KTaSiS5 (P-1)
functional: r2SCAN shifted to the HSE06 gap
zero-frequency electronic refractive index: 2.57
electronic part of the relative permittivity (ε_el): 6.59
real part of the complex refractive index at 589 nm: 2.50
long-wavelength birefringence: 0.643
birefringence (λ = 589 nm): 0.325
direct absorption edge (α = 1 μm⁻¹): 1.62 eV

MnLaCsCl6 (P312)
functional: r2SCAN+U+rVV10 shifted to the HSE06 gap
zero-frequency electronic refractive index: 1.64
electronic part of the relative permittivity (ε_el): 2.68
real part of the complex refractive index at 589 nm: 1.66
long-wavelength birefringence: 0.018
birefringence (λ = 589 nm): 0.021
V_d: 41

V2ZnBa2O8 (P21/c)
functional: r2SCAN shifted to the HSE06 gap
zero-frequency electronic refractive index: 1.94
electronic part of the relative permittivity (ε_el): 3.75
real part of the complex refractive index at 589 nm: 1.98
long-wavelength birefringence: 0.023
birefringence (λ = 589 nm): 0.026
V_d: 31

Pb2RbCsF6 (Amm2)
functional: r2SCAN shifted to the HSE06 gap + SOC
zero-frequency electronic refractive index: 1.68
electronic part of the relative permittivity (ε_el): 2.81
real part of the complex refractive index at 589 nm: 1.71
long-wavelength birefringence: 0.023
birefringence (λ = 589 nm): 0.029
V_d: 25

PuPaO4 (R-3m)
functional: r2SCAN shifted to the HSE06 gap
zero-frequency electronic refractive index: 2.43
electronic part of the relative permittivity (ε_el): 5.91
real part of the complex refractive index at 589 nm: 3.07
long-wavelength birefringence: 0.258
birefringence (λ = 589 nm): 0.673
direct absorption edge (α = 1 μm⁻¹): 2.04 eV

C13H12BF2N3 (P-1)
functional: r2SCAN+rVV10 shifted to the HSE06 gap
zero-frequency electronic refractive index: 1.90
electronic part of the relative permittivity (ε_el): 3.61
real part of the complex refractive index at 589 nm: 2.11
long-wavelength birefringence: 0.727
birefringence (λ = 589 nm): 1.141
direct absorption edge (α = 1 μm⁻¹): 2.68 eV

ScAsO4·H2O (P-1)
functional: r2SCAN shifted to the HSE06 gap
zero-frequency electronic refractive index: 1.70
electronic part of the relative permittivity (ε_el): 2.90
real part of the complex refractive index at 589 nm: 1.72
long-wavelength birefringence: 0.034
birefringence (λ = 589 nm): 0.036
V_d: 52

C17H15ClN2O5 (P-1)
functional: r2SCAN+rVV10 shifted to the HSE06 gap
zero-frequency electronic refractive index: 1.85
electronic part of the relative permittivity (ε_el): 3.41
real part of the complex refractive index at 589 nm: 1.95
long-wavelength birefringence: 0.494
birefringence (λ = 589 nm): 0.671
direct absorption edge (α = 1 μm⁻¹): 2.80 eV

MnCaCsBr5 (C2/c)
functional: r2SCAN+U+rVV10 shifted to the HSE06 gap
zero-frequency electronic refractive index: 1.72
electronic part of the relative permittivity (ε_el): 2.96
real part of the complex refractive index at 589 nm: 1.75
long-wavelength birefringence: 0.024
birefringence (λ = 589 nm): 0.027
V_d: 33

bismuth diselenide (BiSe2) (C2/m)
functional: r2SCAN shifted to the HSE06 gap + SOC
zero-frequency electronic refractive index: 3.90
electronic part of the relative permittivity (ε_el): 15.2
real part of the complex refractive index at 589 nm: 4.44
long-wavelength birefringence: 0.721
birefringence (λ = 589 nm): 0.555
direct absorption edge (α = 1 μm⁻¹): 0.65 eV

C4H6O2N2 (Pc)
functional: r2SCAN+rVV10 shifted to the HSE06 gap
zero-frequency electronic refractive index: 1.60
electronic part of the relative permittivity (ε_el): 2.56
real part of the complex refractive index at 589 nm: 1.62
long-wavelength birefringence: 0.177
birefringence (λ = 589 nm): 0.189
V_d: 54

La2SrSe4 (Fd-3m)
functional: r2SCAN+rVV10 shifted to the HSE06 gap
zero-frequency electronic refractive index: 2.25
electronic part of the relative permittivity (ε_el): 5.07
real part of the complex refractive index at 589 nm: 2.39
V_d: 11
direct absorption edge (α = 1 μm⁻¹): 3.29 eV
calculated excess of the optical onset over the energy gap: 0.21 eV

diboron trioxide (B2O3) (P212121)
functional: r2SCAN shifted to the HSE06 gap
zero-frequency electronic refractive index: 1.69
electronic part of the relative permittivity (ε_el): 2.87
real part of the complex refractive index at 589 nm: 1.70
long-wavelength birefringence: 0.006
birefringence (λ = 589 nm): 0.007
V_d: 120
observed: B2O3 (amorphous): refractive index 1.485 (at 589 nm); B2O3 (hexagonal, P3121): size of the birefringence 0.033

FeSb3(PO4)4 (Pm)
functional: r2SCAN+U shifted to the HSE06 gap
zero-frequency electronic refractive index: 1.92
electronic part of the relative permittivity (ε_el): 3.68
real part of the complex refractive index at 589 nm: 2.00
long-wavelength birefringence: 0.129
birefringence (λ = 589 nm): 0.122
direct absorption edge (α = 1 μm⁻¹): 2.21 eV

hexagonal ytterbium manganite (P63cm)
functional: r2SCAN+U shifted to the HSE06 gap
zero-frequency electronic refractive index: 2.11
electronic part of the relative permittivity (ε_el): 4.45
real part of the complex refractive index at 589 nm: 2.21
long-wavelength birefringence: 0.105
birefringence (λ = 589 nm): 0.094
direct absorption edge (α = 1 μm⁻¹): 2.65 eV

C26H32N10NiS2 (P-1)
functional: r2SCAN+rVV10 shifted to the HSE06 gap
zero-frequency electronic refractive index: 1.70
electronic part of the relative permittivity (ε_el): 2.90
real part of the complex refractive index at 589 nm: 1.73
long-wavelength birefringence: 0.162
birefringence (λ = 589 nm): 0.177
V_d: 36